Compound, Space group, System, Method, Remark, Result
baddeleyite (zirconia), -, "F_O–N_O, charge -1, spin 1/2, on the O site with 4 Zr at a mean 2.21 Å and the O site with 3 Zr at a mean 2.09 Å, about C1 symmetry, nucleus: Zr with 6 O at 2.10 to 2.30 Å and 1 F at 2.18 Å, with the most spin", HSE, -, ∫(ρ↑ − ρ↓) dV over the atom's Voronoi cell 0.319 electrons; PAW-sphere s spin population of the atom 0.024 electrons; integrated d spin density inside the atomic PAW sphere 0.237 electrons; f-orbital spin population in the atom's PAW sphere 0.001 electrons
cubic Sc2O3, Ia-3, "Sn migration by the interstitial mechanism, path: the lowest for long-range travel, charge +4", GGA-PBEsol, a rival form or path lies close; not checked against measurements, "lowest principal component of the activation elastic dipole tensor, transition state minus the orientation average of the ground state (positive if the crystal expands) 4.8 eV; intermediate principal component of the activation elastic dipole, saddle point minus orientation-averaged ground state (positive if it expands the crystal) 10.7 eV; max. principal value of the migration dipole tensor, transition state minus orientational average of the ground state (> 0 for expansion) 15.0 eV"
B-Nb2O5, C2/c, "Br on O's site, on the 4e site with 2 Nb neighbours at a mean 1.93 Å, in the growth that favours it most, with chemical potentials relative to the elements of -1.08 eV for Br and -3.19 eV for O", r2SCAN with HSE06 band edges, not checked against measurements, formation energy in the +3 charge state with the Fermi level at the valence band maximum -3.56 eV; formation energy in the +2 charge state with the Fermi level at the valence band maximum -2.31 eV; formation energy in the +1 charge state with the Fermi level at the valence band maximum -1.39 eV; formation energy ΔEf with the Fermi level at the center of the bandgap 0.64 eV
W(110) (clean surface), -, "N atom (bonded to 2 C and Sn; one of 2 alike) of intact adsorbed Sn(NMe2)4, adsorbate coverage of 0.88 per nm²", RPBE ΔSCF on r2SCAN+rVV10 geometries, "not checked against measurements; at best metastable, as a reacted form is lower", vacuum-referenced N 1s binding-energy shift (using the adsorbate-free surface work function) relative to N bonded to 2 C and Sn in gaseous Sn(NMe2)4 -1.06 eV
"initially bare Al(111), then modified (added Cl: 14.5 per nm²)", -, "recoil ejection of AlCl from the surface, kick along the outward normal to the group fragment of 1 Al and 1 Cl as a whole with ligands that it shared with its neighbours, which has 8 Al-Al and 1 Cl-Al bonds to the surface and whose Al lies 5.68 Å below the highest atom, 0.83 nm² cell at 0 K, one trajectory after a recoil of 11.31 eV, the departing fragment being the kicked atoms with any ligands that hung on them, less any that have broken away", r2SCAN molecular dynamics, -, normal kinetic energy of the departing fragment at 8.97 fs 10.71 eV; normal kinetic energy of the departing fragment at 18.46 fs 9.14 eV; normal kinetic energy of the departing fragment at 28.52 fs 6.57 eV; normal kinetic energy of the departing fragment at 41.18 fs 3.58 eV; normal kinetic energy of the departing fragment at 59.81 fs 1.76 eV; normal kinetic energy of the departing fragment at 83.73 fs 1.10 eV
alpha-alumina, -, "Mn_Al defect, charge +1, spin 3/2, about C3 symmetry, nucleus: Mn with 6 O at 1.87 to 1.92 Å, part of the defect and with the most spin", r2SCAN on HSE06 geometries, -, ∫(ρ↑ − ρ↓) dV over the atom's Voronoi cell 2.819 electrons
Mn-doped Σ13 (31-40)[0001] symmetric tilt grain boundary in hcp Ru, -, A = 0.83 nm² per solute, r²SCAN, only its sign was checked against measurements; the host has moments that may be an artifact, "change in Griffith work of interfacial separation per solute atom (Rice-Wang, negative if embrittling), solute at the energetically preferred site on either fracture surface -0.59 eV; solute-induced change in work of separation, with the solute at its most stable site on either fracture surface -0.11 J/m^2"
bixbyite indium oxide, -, "Mo_In–V_In, charge +1, spin 1/2, on the In site with 6 O at a mean 2.18 Å and the In site with 6 O at a mean 2.19 Å, about C1 symmetry, nucleus: In with 6 O at 2.07 to 2.30 Å, 2.3 Å from the atom with the most spin", r2SCAN on HSE06 geometries, this charge is never the stable one, NQCC of ¹¹⁵In 97.0 MHz; ∫(ρ↑ − ρ↓) dV over the atom's Voronoi cell -0.006 electrons
hafnium silicate (HfSiO₄), I4₁/amd, "F_O–Ti_Hf, charge -1, Cs symmetry, local vibrational mode: the only one, mainly a stretch of Si-F, in a phonon gap", r²SCAN, "its lab check passed, but had no case like this", "Δω_harm (²⁸Si→³⁰Si, one Si at 1.64 Å from defect F) -9.5 cm⁻¹"
"HfO₂(-111) (monoclinic, hydroxylated, terminal OH 2.3/nm², bridging OH 2.3/nm²)", -, "band of the skeletal bend at C bonded to C and three F (mixed with the symmetric C-F stretch of CF bonded to C and two F; skeletal bend at C bonded to C and two O; the highest in wavenumber of 4 such; one mode per cell) at the reacting site after the step OH* + CF3COOH → O2CCF3* + H2O, computational cell 1.3 nm² in area", r2SCAN+rVV10, not checked against measurements; the product may have lower forms, infrared band strength per cell for out-of-plane polarisation 33 km/mol
amorphous In-Zn oxide (In:Zn = 5:1), -, "O atom (bonded to 3 In; 2.66 Å from the defect) at interstitial H (charge +1; as a hydroxyl; nearest metals Zn at 2.5 Å, In at 2.6 Å, In at 2.6 Å, In at 3.0 Å and Zn at 3.2 Å)", HSE06 on r2SCAN geometries, such values missed their lab check; a learned potential made the glass, ¹⁷O quadrupolar coupling constant C_Q 5.42 MHz
"HfO₂:(La,Nb) in the polar Pca2₁ phase, on 6.25% and 6.25% of cation sites respectively", -, "(001) film, biaxial strain ε = +2%, one Hf₂₈La₂Nb₂O₆₄ quasirandom cell, lowest-lying unconstrained +P to −P path found, 32 f.u.", DFT-LDA, not checked against measurements; the path passes a structure below both polar states, ΔEsw (switching barrier) 18.9 meV per formula unit
reaction MoCp2Cl2* → MoCp2Cl* + Cl* on Mo(110) precovered with 3.4 C2H5 per nm², -, slab area 1.75 × 10⁻¹⁴ cm² per cell, RPBE//rev-vdW-DF2, any barrier to entering the layer is left out, ETS relative to the gas-phase reactant 0.52 eV
β-gallium oxide, -, "Mg_Ga–Zn_Ga, charge 0, spin 1, on the Ga site with 4 O at a mean 1.84 Å and the Ga site with 6 O at a mean 2.00 Å, about C1 symmetry, nucleus: Ga with 4 O at 1.81 to 1.90 Å, 4.81 Å from the atom with the most spin", PBEsol on HSE06 geometries, the ground state is unsure, ⁶⁹Ga quadrupolar coupling constant CQ 23.8 MHz; ∫(ρ↑ − ρ↓) dV over the atom's Voronoi cell -0.004 electrons
trinickel aluminide (Ni₃Al), Pm-3m, "Cu3Au-type (L1_2), tensile loading in the [111] direction, zero transverse and shear stresses", r²SCAN, past the first instability in PBEsol, true axial stress σt under 12.5% tensile strain 30.6 GPa; true axial stress σt under 15% tensile strain 33.2 GPa; true axial stress σt under 17.5% tensile strain 34.7 GPa; true axial stress σt under 20% tensile strain 35.4 GPa; true axial stress σt under 22.5% tensile strain 35.6 GPa; true axial stress σt under 25% tensile strain 35.2 GPa
Pd₂Al₃, P-3m1, "D5₁₃ lattice, pulled along [10-10], other five stress components held at zero", r²SCAN, -, deformation energy ΔE at 15% strain in tension 134.1 meV atom⁻¹; deformation energy ΔE at 17.5% strain in tension 168.7 meV atom⁻¹; deformation energy ΔE at 20% strain in tension 203.5 meV atom⁻¹; deformation energy ΔE at 22.5% strain in tension 237.8 meV atom⁻¹; deformation energy ΔE at 25% strain in tension 271.2 meV atom⁻¹
amorphous In-Zn-O with In:Zn = 2:1, -, "Zn atom (bonded to 3 O; to 4 O without the defect; 2.75 Å from the defect) at interstitial H (charge -1; as a hydroxyl; nearest metals In at 2.4 Å, In at 2.6 Å, Zn at 2.7 Å, Zn at 2.7 Å and In at 2.8 Å)", r²SCAN, "not checked against measurements; a learned potential made the glass; it may ionize in a larger cell; metals trap two of the electrons, and in HSE06 such forms are almost never as stable as charge +1; without the cell's charged background, about 0.2 eV higher per unit of positive charge; with the core hole its sign may differ", "ΔEB(Zn 1s, initial state) with respect to the pristine-film Zn average 0.66 eV; initial-state Zn 1s core-level shift (CLS) from the same atom's binding energy in the pristine structure 0.87 eV"
amorphous phase of In-Ga-Zn-O with 2:1:2 cation stoichiometry, -, "O atom (bonded to 2 In, 1 Ga and 1 Zn; 3.39 Å from the defect) at an O vacancy holding one H (charge -1; as H on metal; the missing O was bonded to 3 In and 1 Ga; nearest metals Ga at 1.8 Å, In at 2.2 Å, In at 2.4 Å, In at 2.5 Å and Ga at 3.4 Å)", r²SCAN, "not checked against measurements; a learned potential made the glass; it may ionize in a larger cell; metals trap two of the electrons, and in HSE06 such forms are almost never as stable as charge +1; without the cell's charged background, about 0.2 eV higher per unit of positive charge; with the core hole its sign may differ", "ΔEB(O 1s, initial state) with respect to the pristine-film O average 0.63 eV; initial-state O 1s core-level shift (CLS) from the same atom's binding energy in the pristine structure 0.18 eV"
oxygen vacancy (V_O) in amorphous aluminum tin zinc oxide with Al:Sn:Zn = 1:2:4, -, -, HISS, a learned potential made the glass; leaves out levels buried in the valence band, "std. dev. over sites of the occupied defect KS level, charge 0 0.31 eV"
amorphous Ga-Zn-O with Ga:Zn = 1:1, -, "Zn atom (bonded to 4 O; 3.51 Å from the defect) at an O vacancy with one H 2.8 Å away (charge -1; as H on metal; the missing O was bonded to 2 Ga and 1 Zn; the metals nearest to the vacant site are Ga at 1.5 Å, Zn at 1.9 Å, Ga at 2.1 Å, Zn at 3.3 Å and Ga at 3.4 Å)", r²SCAN, such values missed their lab check; a learned potential made the glass; metals trap two of the electrons, C_Q (e²qQ/h) of ⁶⁷Zn -23.1 MHz; electric field gradient asymmetry parameter 0.56
boron nitride (BN), F-43m, "H_N defect, neutral, H relaxed off-center, defect concentration 1 × 10²⁰ cm⁻³", r2SCAN + T-matrix and Boltzmann transport, this method missed its lab check, average inverse relaxation time for phonon-defect scattering at 3 THz (mass term only) 0.023 ns⁻¹; average inverse relaxation time for phonon-defect scattering at 4 THz (mass term only) 0.071 ns⁻¹; average inverse relaxation time for phonon-defect scattering at 6 THz (mass term only) 0.34 ns⁻¹; average inverse relaxation time for phonon-defect scattering at 8 THz (mass term only) 1.0 ns⁻¹; average inverse relaxation time for phonon-defect scattering at 12 THz (mass term only) 4.6 ns⁻¹; average inverse relaxation time for phonon-defect scattering at 16 THz (mass term only) 16 ns⁻¹
"elementary step *SiFI → *SiI + *F on the Si/Ti-terminated (131) facet of TiSi₂ (C54 structure, a < b < c)", -, -, RPBE//rev-vdW-DF2, not checked against measurements, ΔE_rxn (species adsorbed separately) -0.67 eV
alpha-gallium nitride, -, "Na_Ga defect, charge state +1, 3 unpaired electrons, free-carrier scattering neglected, defect concentration 1 × 10²⁰ cm⁻³", HSE06 (partly with r2SCAN force constants) + T-matrix and Boltzmann transport, "the same calculation in r2SCAN missed its lab check on dopants that give free carriers; the defect's scattering is probably a little low; leaves out scattering by the defect's spin or reorientation; the change in the bonds probably reaches beyond the atoms calculated; from a small supercell, whose images affect the defect strongly", mean phonon scattering rate at 1 THz due solely to defect-induced IFC changes 0.50 ns⁻¹; mean phonon scattering rate at 1.5 THz due solely to defect-induced IFC changes 3.0 ns⁻¹; mean phonon scattering rate at 2 THz due solely to defect-induced IFC changes 14 ns⁻¹; mean phonon scattering rate at 3 THz due solely to defect-induced IFC changes 230 ns⁻¹; mean phonon scattering rate at 4 THz due solely to defect-induced IFC changes 88 ns⁻¹; mean phonon scattering rate at 6 THz due solely to defect-induced IFC changes 100 ns⁻¹
"loss of one Cl atom from adsorbed RhCl₃ to the Rh(111) surface, leaving RhCl₂* and Cl*, at a CH₃ precoverage of 7.0 per nm²", -, slab area 1.01 × 10⁻¹⁴ cm² per cell, optB88-vdW//rev-vdW-DF2, the same calculation in rev-vdW-DF2 missed its lab check on clean surfaces' barriers; the saddle has no imaginary mode on a rigid slab, transition-state energy relative to the adsorbed reactant 0.58 eV; ETS relative to the gas-phase reactant -3.14 eV